First-principles data

amorphous InGaZnO<sub>4</sub> (a-InGaZnO<sub>4</sub>), O atom (bonded to 2 In, 1 Ga and 1 Zn; 3.32 Å from the defect) at an O vacancy (charge 0; the missing O was bonded to 2 Ga and 1 Zn; nearest metals Ga at 1.3 Å, Zn at 1.9 Å, Ga at 2.5 Å, Ga at 3.1 Å and Zn at 3.4 Å) by LAK on r²SCAN geometries (remark: such values missed their lab check; a learned potential made the glass) → ¹⁷O C_Q 2.27 MHz
a-HfO<sub>2</sub> slab with 6.7 surface OH per nm², (cyclopentadienyl)tris(dimethylamido)hafnium adsorbed on a full inhibitor layer of 2,2,6,6-tetramethyl-3,5-heptanedione (enol) (bound by Hthd + OH* → C11H19O2* + H2O; 1.7 per nm²), 1.19 nm² supercell by ωB97M-V//r²SCAN+rVV10 (remark: not checked against measurements; one patch of a glass that a learned potential made) → energy of molecular adsorption, with negative values meaning bound -0.89 eV
H interstitial in amorphous In-Ga-Zn-O (In:Ga:Zn = 1:3:6), structure 8, 154 atoms per cell, E<sub>F</sub> = E<sub>C</sub>, μ = ½E(H<sub>2</sub>) by r²SCAN (remark: a learned potential made the glass; the activation energy is too high, to judge by measurements) → formation energy of the most stable site plus percolation barrier for migration, charge +1 0.18 eV
amorphous 5:1:6 indium-gallium-zinc oxide, Zn atom (neighbours O at 1.90, 1.91 and 1.95 Å; H at 1.69 Å; nearest metal Zn at 2.96 Å; 1.69 Å from the defect) at an O vacancy holding one H (charge +1; as H on metal; the missing O was bonded to 2 In and 2 Zn; nearest metals Zn at 1.9 Å, In at 2.0 Å, In at 2.2 Å, Zn at 2.4 Å and Zn at 3.0 Å) by r²SCAN ΔSCF (remark: not checked against measurements; a learned potential made the glass; without the cell's charged background, about 0.2 eV higher per unit of positive charge) → Zn 2p core-level binding energy shift relative to the Zn average in the defect-free film 0.39 eV
Ru (space group #194), step edge parallel to [0001] between (10-10) terraces, vicinal surface: (6-1-50), unreconstructed, step height: one layer, terrace width: 14.8 Å, terrace termination: short d<sub>12</sub>, edge termination: lowest PBEsol energy, min. CN: 7 (Ru) by r²SCAN+rVV10 on rescaled PBEsol geometries (remark: run without spin, though a magnetic state lies lower; such dipoles came out smaller than the few measured ones) → step-induced dipole moment μ per edge repeat (μ > 0 lowers the work function) 0.231 D
intrinsic (111) stacking fault in compositionally disordered zinc-blende Ga<sub>0.25</sub>Al<sub>0.75</sub>As, no segregation by PBEsol on r²SCAN geometries (remark: the same calculation in r2SCAN missed its lab check) → SFE 23.0 mJ/m²
phosphorus-doped oxide (PSG) with 1 P per 8 Si (Si<sub>32</sub>P<sub>4</sub>O<sub>74</sub> cell), reaction P-O + HCl → P-Cl + H-O of one molecule with one P-O bond, average of 3 typical bonds by PBE0-D3(BJ) on r²SCAN+rVV10 geometries (remark: the same calculation in r2SCAN+rVV10 missed its lab check on reaction energies; the glass is a bond-switching model) → reaction energy relative to the gas-phase molecule and the pristine glass (negative = exothermic) 0.72 eV
Al (space group #225), type-B ledge (close-packed, with a triangular microfacet as its riser) on the (111)-oriented surface, unreconstructed, monatomic height by RPBE on rescaled PBEsol geometries (remark: not checked against measurements; not resolved from the numerical error) → step-step interaction coefficient A (energy per unit length A/w², terrace width w) -97 meV Å
(100) facet of HfF<sub>4</sub>, reaction Hf* + 4 F* + 3 Hacac(g) → Hf vacancy + HfF(acac)3(g) + 3 HF(g) at a top Hf atom (originally bonded to 6 F), 1.52 nm² surface cell by r²SCAN+rVV10 (remark: this method missed its lab check on which materials etch) → overall reaction energy, normalized per atom removed 3.33 eV
the gas-phase reaction Si(CH3)2(N(CH3)2)2 + SiCl(OSiH3)3 → SiCl(CH3)2(N(CH3)2) + Si(OSiH3)3(N(CH3)2), second reactant: a molecular model of a chloride; surface modeled: silica by PBE0-D3(BJ)//ωB97X-D3(BJ) (remark: not checked against measurements) → enthalpy change of the reaction at 298 K -27.3 kJ/mol
BF3 adsorbed on α-cristobalite SiO2(101) with 4.9 Si-CH3 per nm², coverage 0.61 per nm², intact by HSE06-D3//r²SCAN+rVV10 (remark: not checked against measurements) → adsorption energy, negative when adsorption is favourable -0.16 eV
gaseous V(SH)⁻, quartet, anion of: (sulfanyl)vanadium by ωB97X-D3(BJ) → mode 1 harmonic frequency (3 modes sorted low to high) 290 cm-1, mode 2 harmonic frequency (3 modes sorted low to high) 464 cm-1, mode 3 harmonic frequency (3 modes sorted low to high) 2703 cm-1
cation-codoped polar orthorhombic HfO<sub>2</sub> containing Al (3.12% of cation sites) and Nb (3.12% of cation sites), unstressed, one Hf<sub>30</sub>AlNbO<sub>64</sub> SQS, uniform polarization inversion, polar → tetragonal → reversed polar by r²SCAN (remark: not checked against measurements; the tetragonal structure is distorted) → ferroelectric switching barrier 59.6 meV per formula unit, reaction energy of polarization switching, E<sub>final</sub> − E<sub>initial</sub>, without dopant rearrangement -0.9 meV per formula unit, half of the polarisation reversal 2P_s along the c-axis 49.6 μC cm⁻²
LaRh3Si2 (space group P6/mmm) by LAK (remark: not checked against measurements; the lattice has imaginary phonons at 295 K in one or more functionals) → ρλ along the a axis at constant λ 41.8 ×10⁻¹⁶ Ω m², product of bulk resistivity and electron mean free path for current along c, with constant mean free path 8.47 ×10⁻¹⁶ Ω m², direction-averaged ρ₀λ product (constant mean free path approximation) 18.1 ×10⁻¹⁶ Ω m²
amorphous In-Zn oxide (In:Zn = 1:3), O atom (bonded to 1 In and 3 Zn; 3.45 Å from the defect) at interstitial H (charge +1; as a hydroxyl; nearest metals Zn at 2.5 Å, Zn at 2.5 Å, Zn at 2.6 Å, Zn at 2.6 Å and Zn at 2.6 Å) by r²SCAN (remark: not checked against measurements; a learned potential made the glass; includes a lasting rearrangement of the glass; without the cell's charged background, about 0.2 eV higher per unit of positive charge; with the core hole its sign may differ) → initial-state O 1s binding energy relative to the average for oxygen in the defect-free film 0.16 eV, initial-state O 1s core-level binding energy shift relative to the same atom in the defect-free structure 0.03 eV
MoO<sub>2</sub>Cl<sub>2</sub> on Cl-terminated Si<sub>0.5</sub>Ge<sub>0.5</sub>(100)-(2×1), with one Cl per dimer atom, adsorbed without dissociation, 0.82/nm² by RPBE-D3//r²SCAN+rVV10 (remark: not checked against measurements; one random arrangement of the alloy; at best metastable, as a reacted form is lower in r2SCAN+rVV10) → adsorption energy, negative when adsorption is favourable -0.31 eV
process e⁻ + Pt(CO)<sub>3</sub>(PH<sub>3</sub>) → Pt(CO)<sub>2</sub>(PH<sub>3</sub>)⁻ + CO (DEA, gas phase) by r²SCAN-D4//ωB97X-D3(BJ) (remark: not checked against measurements) → thermodynamic energy threshold E<sub>thr</sub> at 0 K -0.09 eV
rutile cell of 8 TiO<sub>2</sub> formula units in which germanium replaces 1 of the titanium atoms, biaxially strained (001) film, ε = +2%, space group P-1 by r²SCAN+rVV10 (remark: not checked against measurements) → relative contribution of O orbitals to the VB edge 0.96, fractional contribution of titanium to the conduction band edge 0.91, fractional contribution of oxygen to the conduction band edge 0.07
clean Mo(110), tetrakis(dimethylamido)zirconium adsorbed, 1.12 nm² supercell by optB88-vdW//r²SCAN+rVV10 (remark: not checked against measurements; crowded by its periodic images) → energy of molecular adsorption, with negative values meaning bound -3.41 eV
an extra Mo atom in amorphous Ru70Ta30, relaxed from the largest voids, mean over sites by r²SCAN (remark: this method missed its lab check; a learned potential made the glass; a lower path may be missing; single hops understate the barrier to diffusion) → E<sub>m</sub> of the easiest single hop 1.97 eV
Mo(NH)Cl<sub>4</sub>(ads) on β-Mo<sub>2</sub>N(001) (Mo/N-term.) by RPBE//rev-vdW-DF2 (remark: the same calculation in rev-vdW-DF2 missed its lab check; some starts fell apart, so it may be short-lived) → reaction energy to form it from solid molybdenum and gaseous HCl, NH<sub>3</sub> and H<sub>2</sub> -4.54 eV
a-Ta<sub>2</sub>O<sub>5</sub> slab with 4.7 surface OH per nm², reaction O-H* + MoO2Cl2 → O-MoOCl2(OH)* at a full inhibitor layer of acetic acid (bound by AcOH + OH* → C2H3O2* + H2O; 3.9 per nm²), less one molecule per cell,, 10 Pa gas pressure, 1.27 nm² cell by transition-state theory on r²SCAN+rVV10 (remark: not checked against measurements; from a constrained structure, not a true saddle; one patch of a glass that a learned potential made; the slab has a lower form; with estimated vibrations) → log10 of the first-order pre-exponential factor for reaction of the adsorbed species in s⁻¹ at 400 °C 13.2, decadic logarithm of the rate coefficient in s⁻¹ for reaction out of the adsorbed state at 400 °C 1.5
non-crystalline Si<sub>3</sub>N<sub>4</sub> with 4.3 surface NH<sub>2</sub> and 4.3 surface NH per square nanometer, reaction [C5H7O2]* + HfCpCl3 → Cl* + [C5H7O2]Hf(C5H5)Cl2 (HfCpCl3 = trichloro(cyclopentadienyl)hafnium) at a full inhibitor layer of acetylacetone (enol) (bound by Hacac + NH2* → C5H7O2* + NH3; 3.4 per nm²), 10 Pa gas pressure, 1.16 nm² cell by transition-state theory on HSE06-D3(BJ)//r²SCAN+rVV10 (remark: not checked against measurements; from a constrained structure, not a true saddle; its edge-sharing tetrahedra may be unusually reactive; one patch of a glass that a learned potential made; the slab has a lower form; with estimated vibrations) → Arrhenius parameter E<sub>a</sub> for the rate constant from the adsorbed state at 250 °C 4.58 eV, decadic logarithm of the rate coefficient in s⁻¹ for reaction out of the adsorbed state at 250 °C -31.0, log10 γ (γ = reaction probability per collision) at 250 °C -40.7
clean Cu(111), reaction SiMe3(NEt2) → SiMe3* + NEt2* (SiMe3(NEt2) = (diethylamino)trimethylsilane), 0.88 nm² supercell by r²SCAN+rVV10 (remark: crowded by its periodic images) → Bader charge of the reacting Cu atom at the transition state 0.22 e, Bader charge of the reacting Si atom at the transition state 2.32 e, Bader charge of the reacting N atom at the transition state -1.12 e